[HSE06 hybrid DFT] Hf₂CSb [R3̄m]: density of states within about 0.4 eV of the Fermi level = 0.419 states/eV per atom
[HSE12] body-centered cubic niobium: density of states within about 0.4 eV of the Fermi level = 1.104 states/eV per atom
[BEEF-vdW] Ba₃RuCu₂O₉ [P3̄m1], Hᵢ×, 30-atom cell: density of states within about 0.4 eV of the Fermi level = 0.452 states/eV per atom, spin polarisation near the Fermi level = 40.13 %, net spin moment of the cell = 3.511 μB, largest spin moment on one atom = 1.082 μB
[DFT (PBEsol)] Ag₃Cu₄ [P1], V_Ag× (next to 5 Ag and 7 Cu), 35-atom cell: density of states within about 0.4 eV of the Fermi level = 0.299 states/eV per atom
[r2SCAN meta-GGA] Ba₅V₅O₁₄ [P3̄m1], Ti_V (site 2 of 3), 1 in 5 (remark: doubtful: the run may have ended in a false, metastable or unconverged electronic or spin state): density of states within about 0.4 eV of the Fermi level = 0.281 states/eV per atom, spin polarisation near the Fermi level = 92.74 %
[DFT (PBEsol)] Rh₅Al [Cmmm], Pb_Al, 1 in 6: density of states within about 0.4 eV of the Fermi level = 1.141 states/eV per atom
[r2SCAN meta-GGA] FeCo₄PtNi₆ [Immm]: density of states within about 0.4 eV of the Fermi level = 0.824 states/eV per atom, spin polarisation near the Fermi level = -66.59 %, largest spin moment on one atom = 3.082 μB, energy of mixing from FePt5Ni6 and FeCo5Ni6 in the Immm structure = 6.894 meV/atom
[HSE12s] Hf₃Zr₂CN₄ [C2/m], Nᵢ×, 30-atom cell: density of states within about 0.4 eV of the Fermi level = 0.250 states/eV per atom
[DFT (PBEsol)] Y4RuIr [C2/c], Au substituting for Ir, 1 in 4: density of states within about 0.4 eV of the Fermi level = 0.885 states/eV per atom
[HSE06 hybrid DFT] HfPd₄In₃ [I4/mmm], In_Pd×, 32-atom cell: density of states within about 0.4 eV of the Fermi level = 0.264 states/eV per atom
[r2SCAN+rVV10] Sc₃Ti₅N₈ [R3̄m]: density of states within about 0.4 eV of the Fermi level = 0.341 states/eV per atom
[HLE17] BaPt₄B₄ [I4/m], Ga_B, 1 in 12: density of states within about 0.4 eV of the Fermi level = 0.284 states/eV per atom
[HSE06 hybrid DFT] Zr₂Mo₂C₃ [R3m]: density of states within about 0.4 eV of the Fermi level = 0.443 states/eV per atom
[HSE06 hybrid DFT] nickel monoboride [Cmcm], Sb_Ni, 1 in 12: density of states within about 0.4 eV of the Fermi level = 0.280 states/eV per atom
[HSEsol] La₂ZrScBiSb [Imm2]: density of states within about 0.4 eV of the Fermi level = 0.987 states/eV per atom, energy of mixing from La2Sc2BiSb and La2Zr2BiSb in the I4mm structure = 30.01 meV/atom
[r2SCAN+SOC] La₂Pt₅Zn₅ [Pmmm]: density of states within about 0.4 eV of the Fermi level = 0.442 states/eV per atom
[r2SCAN meta-GGA] CV₂ [P3̄m1], Bi_V, 16.7% Bi: density of states within about 0.4 eV of the Fermi level = 0.544 states/eV per atom
[DFT (PBEsol)] Sr2InAs2 [Cc], neutral As-on-In antisite, 30-atom cell: density of states within about 0.4 eV of the Fermi level = 0.239 states/eV per atom
[DFT (PBEsol)] Sr₂CaLaIr [P4/mmm], Ni_Ir, 1 in 6: density of states within about 0.4 eV of the Fermi level = 0.803 states/eV per atom
[DFT (PBEsol)] YPt₆B₂ [P6/mmm]: density of states within about 0.4 eV of the Fermi level = 0.308 states/eV per atom
[r2SCAN+SOC] Ti₈C₄O₃ [C2/m]: density of states within about 0.4 eV of the Fermi level = 0.410 states/eV per atom
[TM] Pd₇SnP₂Te₂ [I4/mmm]: density of states within about 0.4 eV of the Fermi level = 0.397 states/eV per atom
[DFT-LDA] ZrRhNiIn [F4̄3m], V_Zr×, 32-atom cell: density of states within about 0.4 eV of the Fermi level = 0.782 states/eV per atom
[HSE12] Co₅Ge [Cmmm]: density of states within about 0.4 eV of the Fermi level = 0.299 states/eV per atom, spin polarisation near the Fermi level = -26.56 %, largest spin moment on one atom = 1.857 μB